compound, space group, functional, elastic constant C33 [GPa], elastic constant C44 [GPa], Drude plasma energy (mean over directions) [eV], Drude plasma energy (in the basal plane) [eV], Drude plasma energy (along c) [eV], "resistivity times mean free path, ρλ (mean over directions) [10⁻¹⁶ Ω m²]"
SrAuZn2Ga, I4mm, PBEsol, 89.72, 26.50, 5.582, 5.586, 5.573, 12.11